DFT results

Compound & Symmetry & System & Theory & Remark & Result \\
\hline
cubic W & Im$\bar{3}$m, cubic & self-supporting film (orientation (110), thickness 1.12 nm), 5 atomic layers, with 7 N atoms/nm² adsorbed in an ordered layer on the top face, 300 K, current along [001] & RPBE on rescaled r2SCAN geometries & not checked against measurements & ballistic conductance normalised to width 12.1 G₀/nm; area-normalized ballistic conductance 0.832 ×10¹⁵ S/m²; ballistic conductance per unit area relative to bulk 0.923; ratio of electrical conductivity to that of the bulk for a common constant relaxation time 0.622; ballistic conductance normalized to the clean-film value in the same crystallographic direction 0.693 \\
TiSi2 & Fddd & free-standing 3.09 nm thick (010) film, with a the shortest axis and c the longest, 45 atomic layers, both faces Si-terminated and cut 0.72 Å above the next Ti layer, 300 K, current along [100] & r²SCAN & not checked against measurements & ballistic conductance normalised to width 23.5 G₀/nm; area-normalized ballistic conductance 0.589 ×10¹⁵ S/m²; ballistic conductance per unit area relative to bulk 0.880; ratio of electrical conductivity to that of the bulk for a common constant relaxation time 0.691 \\
tetragonal Al$_{3}$Hf & I4/mmm, tetragonal & self-supporting film (orientation (101), thickness 0.45 nm), D022 structure, 5 atomic layers, both faces Al-terminated and cut 0.90 Å above the next Al layer, 300 K, current along [010] & PBEsol on rescaled r2SCAN geometries & not checked against measurements & ballistic conductance normalised to width 4.71 G₀/nm; area-normalized ballistic conductance 0.816 ×10¹⁵ S/m²; ballistic conductance per unit area relative to bulk 1.57; ratio of electrical conductivity to that of the bulk for a common constant relaxation time 1.42 \\
CoSi & P213 & free-standing 1.75 nm thick (100) film, 32 atomic layers, both faces Co/Si-terminated and cut 0.87 Å above the next Co/Si layer, with 5.2 N atoms/nm² adsorbed in an ordered layer on the top face, 300 K, current along the less conductive in-plane <100> axis & r²SCAN & not checked against measurements; magnetic here, unlike the bulk, perhaps spuriously; functionals differ widely on its moments & conductance per unit width in the ballistic limit (Fermi energy shifted by -0.2 eV) 3.75 G₀/nm; conductance per unit width in the ballistic limit (Fermi energy shifted by -0.1 eV) 2.95 G₀/nm; conductance per unit width in the ballistic limit (Fermi energy shifted by +0.1 eV) 3.17 G₀/nm; conductance per unit width in the ballistic limit (Fermi energy shifted by +0.2 eV) 3.46 G₀/nm \\
hexagonal TaN & P$\bar{6}$m2, hexagonal & self-supporting film (orientation (0001), thickness 0.72 nm), 5 atomic layers, both faces Ta-terminated, with 6.7 H atoms/nm² adsorbed in an ordered layer on the top face, 300 K, current along [1-100] & PBEsol + non-self-consistent spin-orbit coupling on rescaled r2SCAN geometries & not checked against measurements; functionals differ widely on its moments & conductance per unit width in the ballistic limit (Fermi energy shifted by -0.2 eV) 5.78 G₀/nm; conductance per unit width in the ballistic limit (Fermi energy shifted by -0.1 eV) 5.02 G₀/nm; conductance per unit width in the ballistic limit (Fermi energy shifted by +0.1 eV) 4.09 G₀/nm; conductance per unit width in the ballistic limit (Fermi energy shifted by +0.2 eV) 3.62 G₀/nm \\
CuAl2 & I4/mcm & free-standing 0.8 nm thick (100) film, 8 atomic layers, both faces Al-terminated and cut 1.09 Å above the next Al layer, with 3.5 N atoms/nm² adsorbed in an ordered layer on the top face, 300 K, current along [010] & PBEsol on rescaled r2SCAN geometries & not checked against measurements; partly reconstructed from the ideal cut & conductance per unit width in the ballistic limit (Fermi energy shifted by -0.2 eV) 5.00 G₀/nm; conductance per unit width in the ballistic limit (Fermi energy shifted by -0.1 eV) 5.65 G₀/nm; conductance per unit width in the ballistic limit (Fermi energy shifted by +0.1 eV) 5.20 G₀/nm; conductance per unit width in the ballistic limit (Fermi energy shifted by +0.2 eV) 4.80 G₀/nm \\
cubic HfN & Fm$\bar{3}$m, cubic & self-supporting film (orientation (100), thickness 0.9 nm), 4 atomic layers, 300 K, current along [001] & r²SCAN & not checked against measurements & conductance per unit width in the ballistic limit (Fermi energy shifted by -0.2 eV) 9.37 G₀/nm; conductance per unit width in the ballistic limit (Fermi energy shifted by -0.1 eV) 10.6 G₀/nm; conductance per unit width in the ballistic limit (Fermi energy shifted by +0.1 eV) 12.1 G₀/nm; conductance per unit width in the ballistic limit (Fermi energy shifted by +0.2 eV) 12.8 G₀/nm \\
tetragonal Os$_{2}$Al$_{3}$ & I4/mmm, tetragonal & self-supporting film (orientation (001), thickness 2.12 nm), 15 atomic layers, both faces Al-terminated and cut 1.26 Å above the next Os layer, 300 K, current along [110] & RPBE on rescaled r2SCAN geometries & not checked against measurements & conductance per unit width in the ballistic limit (Fermi energy shifted by -0.2 eV) 20.1 G₀/nm; conductance per unit width in the ballistic limit (Fermi energy shifted by -0.1 eV) 16.4 G₀/nm; conductance per unit width in the ballistic limit (Fermi energy shifted by +0.1 eV) 12.6 G₀/nm; conductance per unit width in the ballistic limit (Fermi energy shifted by +0.2 eV) 11.3 G₀/nm \\
cubic Ir & Fm$\bar{3}$m, cubic & self-supporting film (orientation (100), thickness 5.01 nm), 26 atomic layers, 300 K, current along [011] & PBEsol + non-self-consistent spin-orbit coupling on rescaled r2SCAN geometries & not checked against measurements & conductance per unit width in the ballistic limit (Fermi energy shifted by -0.2 eV) 96.2 G₀/nm; conductance per unit width in the ballistic limit (Fermi energy shifted by -0.1 eV) 96.5 G₀/nm; conductance per unit width in the ballistic limit (Fermi energy shifted by +0.1 eV) 99.1 G₀/nm; conductance per unit width in the ballistic limit (Fermi energy shifted by +0.2 eV) 99.4 G₀/nm \\
orthorhombic ZrSi$_{2}$ & Cmcm, orthorhombic & self-supporting film (orientation (010), thickness 0.99 nm), 6 atomic layers, both faces Si-terminated and cut 2.14 Å above the next Zr layer, 300 K, current along [001] & r²SCAN & not checked against measurements & ballistic conductance normalised to width 10.6 G₀/nm; area-normalized ballistic conductance 0.826 ×10¹⁵ S/m²; ballistic conductance per unit area relative to bulk 2.21; ratio of electrical conductivity to that of the bulk for a common constant relaxation time 1.50 \\
Re & P63/mmc & free-standing 1.34 nm thick (0001) film, 6 atomic layers, 300 K, current along [1-100] & PBEsol + non-self-consistent spin-orbit coupling on rescaled r2SCAN geometries & not checked against measurements & ballistic conductance normalised to width 19.0 G₀/nm; area-normalized ballistic conductance 1.10 ×10¹⁵ S/m²; ballistic conductance per unit area relative to bulk 1.13; ratio of electrical conductivity to that of the bulk for a common constant relaxation time 1.16 \\
cubic Al$_{3}$Sc & Pm$\bar{3}$m, cubic & self-supporting film (orientation (110), thickness 1.3 nm), 9 atomic layers, both faces Al-terminated, with 4.2 H atoms/nm² adsorbed in an ordered layer on the top face, 300 K, current along [1-10] & RPBE on rescaled r2SCAN geometries & not checked against measurements & ballistic conductance normalised to width 7.81 G₀/nm; area-normalized ballistic conductance 0.460 ×10¹⁵ S/m²; ballistic conductance per unit area relative to bulk 0.819; ratio of electrical conductivity to that of the bulk for a common constant relaxation time 0.499; ballistic conductance normalized to the clean-film value in the same crystallographic direction 1.06 \\
cubic AuAl$_{2}$ & Fm$\bar{3}$m, cubic & self-supporting film (orientation (110), thickness 0.21 nm), 1 atomic layer, 300 K, current along [001] & PBEsol + non-self-consistent spin-orbit coupling on rescaled r2SCAN geometries & not checked against measurements & ballistic conductance normalised to width 3.43 G₀/nm; area-normalized ballistic conductance 1.25 ×10¹⁵ S/m²; ballistic conductance per unit area relative to bulk 1.90; ratio of electrical conductivity to that of the bulk for a common constant relaxation time 1.34 \\
TaC & Fm-3m & free-standing 0.63 nm thick (110) film, 4 atomic layers, 300 K, current along [1-10] & r²SCAN & not checked against measurements & ballistic conductance normalised to width 6.08 G₀/nm; area-normalized ballistic conductance 0.746 ×10¹⁵ S/m²; ballistic conductance per unit area relative to bulk 0.695; ratio of electrical conductivity to that of the bulk for a common constant relaxation time 0.462 \\
TiSi & Pnma & free-standing 2.93 nm thick (100) film, 36 atomic layers, both faces Ti-terminated and cut 0.86 Å above the next Si layer, 300 K, current along [010] & PBEsol on rescaled r2SCAN geometries & not checked against measurements & ballistic conductance normalised to width 7.79 G₀/nm; area-normalized ballistic conductance 0.207 ×10¹⁵ S/m²; ballistic conductance per unit area relative to bulk 0.788; ratio of electrical conductivity to that of the bulk for a common constant relaxation time 0.511 \\
cubic Cu & Fm$\bar{3}$m, cubic & self-supporting film (orientation (100), thickness 1.07 nm), 6 atomic layers, with 7.8 N atoms/nm² adsorbed in an ordered layer on the top face, 300 K, current along [011] & r²SCAN & not checked against measurements; the adsorbed layer is unstable against desorbing as molecules & conductance per unit width in the ballistic limit (Fermi energy shifted by -0.2 eV) 9.31 G₀/nm; conductance per unit width in the ballistic limit (Fermi energy shifted by -0.1 eV) 8.73 G₀/nm; conductance per unit width in the ballistic limit (Fermi energy shifted by +0.1 eV) 10.1 G₀/nm; conductance per unit width in the ballistic limit (Fermi energy shifted by +0.2 eV) 10.7 G₀/nm \\
cubic PtAl$_{2}$ & Fm$\bar{3}$m, cubic & self-supporting film (orientation (110), thickness 2.29 nm), 11 atomic layers, 300 K, current along [001] & r²SCAN & not checked against measurements & ballistic conductance normalised to width 20.7 G₀/nm; area-normalized ballistic conductance 0.700 ×10¹⁵ S/m²; ballistic conductance per unit area relative to bulk 0.760; ratio of electrical conductivity to that of the bulk for a common constant relaxation time 0.541 \\
trigonal Pt$_{2}$Al$_{3}$ & P$\bar{3}$m1, trigonal & self-supporting film (orientation (01$\bar{1}$2), thickness 1.48 nm), 21 atomic layers, 300 K, current along [2-1-10] & PBEsol on rescaled r2SCAN geometries & not checked against measurements & conductance per unit width in the ballistic limit (Fermi energy shifted by -0.2 eV) 9.88 G₀/nm; conductance per unit width in the ballistic limit (Fermi energy shifted by -0.1 eV) 10.5 G₀/nm; conductance per unit width in the ballistic limit (Fermi energy shifted by +0.1 eV) 7.84 G₀/nm; conductance per unit width in the ballistic limit (Fermi energy shifted by +0.2 eV) 7.43 G₀/nm \\
tetragonal W$_{2}$N & I4$_{1}$/amd, tetragonal & self-supporting film (orientation (101), thickness 0.75 nm), 12 atomic layers, both faces W-terminated and cut 0.94 Å above the next N/W layer, 300 K, current along [010] & PBEsol on rescaled r2SCAN geometries & not checked against measurements; functionals differ widely on its moments & ballistic conductance normalised to width 5.73 G₀/nm; area-normalized ballistic conductance 0.591 ×10¹⁵ S/m²; ballistic conductance per unit area relative to bulk 0.645; ratio of electrical conductivity to that of the bulk for a common constant relaxation time 0.447 \\
tetragonal Ta$_{2}$Si & I4/mcm, tetragonal & self-supporting film (orientation (110), thickness 1.16 nm), 11 atomic layers, both faces Ta-terminated and cut 0.75 Å above the next Si layer, 300 K, current along [001] & PBEsol + non-self-consistent spin-orbit coupling on rescaled r2SCAN geometries & not checked against measurements & ballistic conductance normalised to width 8.74 G₀/nm; area-normalized ballistic conductance 0.584 ×10¹⁵ S/m²; ballistic conductance per unit area relative to bulk 1.80; ratio of electrical conductivity to that of the bulk for a common constant relaxation time 1.35 \\
tetragonal Al$_{3}$Zr & I4/mmm, tetragonal & self-supporting film (orientation (001), thickness 3.66 nm), D023 structure, 25 atomic layers, both faces Al-terminated and cut 2.14 Å above the next Al/Zr layer, 300 K, current along [110] & RPBE on rescaled r2SCAN geometries & not checked against measurements & conductance per unit width in the ballistic limit (Fermi energy shifted by -0.2 eV) 18.9 G₀/nm; conductance per unit width in the ballistic limit (Fermi energy shifted by -0.1 eV) 20.1 G₀/nm; conductance per unit width in the ballistic limit (Fermi energy shifted by +0.1 eV) 21.3 G₀/nm; conductance per unit width in the ballistic limit (Fermi energy shifted by +0.2 eV) 23.6 G₀/nm \\
tetragonal NbP & I4$_{1}$md, tetragonal & self-supporting film (orientation (112), thickness 0.66 nm), 6 atomic layers, unlike faces with the top one Nb-terminated, with 3.4 N atoms/nm² adsorbed in an ordered layer on the top face, 300 K, current along [11-1] & PBEsol + non-self-consistent spin-orbit coupling on rescaled r2SCAN geometries & not checked against measurements; functionals differ widely on its moments; very sensitive to the Fermi level & conductance per unit width in the ballistic limit (Fermi energy shifted by -0.2 eV) 1.83 G₀/nm; conductance per unit width in the ballistic limit (Fermi energy shifted by -0.1 eV) 2.01 G₀/nm; conductance per unit width in the ballistic limit (Fermi energy shifted by +0.1 eV) 2.30 G₀/nm; conductance per unit width in the ballistic limit (Fermi energy shifted by +0.2 eV) 3.14 G₀/nm \\
orthorhombic Ni$_{2}$Si & Pnma, orthorhombic & self-supporting film (orientation (010), thickness 0.74 nm), 4 atomic layers, 300 K, current along [100] & PBEsol on rescaled r2SCAN geometries & not checked against measurements & ballistic conductance normalised to width 5.78 G₀/nm; area-normalized ballistic conductance 0.607 ×10¹⁵ S/m²; ballistic conductance per unit area relative to bulk 0.885; ratio of electrical conductivity to that of the bulk for a common constant relaxation time 0.511 \\
hexagonal Os & P6$_{3}$/mmc, hexagonal & self-supporting film (orientation (0001), thickness 0.65 nm), 3 atomic layers, with 7.7 H atoms/nm² adsorbed in an ordered layer on the top face, 300 K, current along [11-20] & PBEsol + non-self-consistent spin-orbit coupling on rescaled r2SCAN geometries & not checked against measurements & ballistic conductance normalised to width 9.64 G₀/nm; area-normalized ballistic conductance 1.16 ×10¹⁵ S/m²; ballistic conductance per unit area relative to bulk 1.03; ratio of electrical conductivity to that of the bulk for a common constant relaxation time 0.737; ballistic conductance normalized to the clean-film value in the same crystallographic direction 0.795 \\
cubic Ag & Fm$\bar{3}$m, cubic & self-supporting film (orientation (111), thickness 0.71 nm), 3 atomic layers, with 6.9 Cl atoms/nm² adsorbed in an ordered layer on the top face, 300 K, current along [1-21] & r²SCAN & not checked against measurements; the adsorbed atoms are so close that they probably repel and overlap & conductance per unit width in the ballistic limit (Fermi energy shifted by -0.2 eV) 7.68 G₀/nm; conductance per unit width in the ballistic limit (Fermi energy shifted by -0.1 eV) 7.80 G₀/nm; conductance per unit width in the ballistic limit (Fermi energy shifted by +0.1 eV) 6.50 G₀/nm; conductance per unit width in the ballistic limit (Fermi energy shifted by +0.2 eV) 6.62 G₀/nm \\
cubic OsSi & Pm$\bar{3}$m, cubic & self-supporting film (orientation (100), thickness 1.03 nm), 7 atomic layers, both faces Si-terminated, 300 K, current along [011] & PBEsol on rescaled r2SCAN geometries & not checked against measurements; functionals differ widely on its moments & conductance per unit width in the ballistic limit (Fermi energy shifted by -0.2 eV) 10.2 G₀/nm; conductance per unit width in the ballistic limit (Fermi energy shifted by -0.1 eV) 10.8 G₀/nm; conductance per unit width in the ballistic limit (Fermi energy shifted by +0.1 eV) 12.1 G₀/nm; conductance per unit width in the ballistic limit (Fermi energy shifted by +0.2 eV) 10.6 G₀/nm \\
hexagonal MoP & P$\bar{6}$m2, hexagonal & self-supporting film (orientation (11$\bar{2}$0), thickness 1.13 nm), 7 atomic layers, with 5.6 Cl atoms/nm² adsorbed in an ordered layer on the top face, 300 K, current along [0001] & r²SCAN & not checked against measurements; magnetic here, unlike the bulk, perhaps spuriously; functionals differ widely on its moments; the adsorbed atoms are so close that they probably repel and overlap & ballistic conductance normalised to width 6.80 G₀/nm; area-normalized ballistic conductance 0.465 ×10¹⁵ S/m²; ballistic conductance per unit area relative to bulk 0.633; ratio of electrical conductivity to that of the bulk for a common constant relaxation time 0.417; percentage of ballistic conductance carried by majority-spin electrons 58 %; ballistic conductance normalized to the clean-film value in the same crystallographic direction 1.01 \\